Computed values

When B on N's site next to a vacancy of N in h-BN [P63/mmc] (at the measured lattice, charge 0, spin 1/2, about Cs symmetry, nucleus: B with 2 N at 1.44 to 1.47 Å and 1 B at 1.63 Å, 1.63 Å from the atom with the most spin) is calculated with r2SCAN on HSE06 geometries (remark: in a test radical the isotropic part was over 25% off the all-electron value), the isotropic ¹¹B hyperfine coupling a is -12.5 MHz and the axial ¹¹B hyperfine coupling b (A∥ = a + 2b) is 3.10 MHz.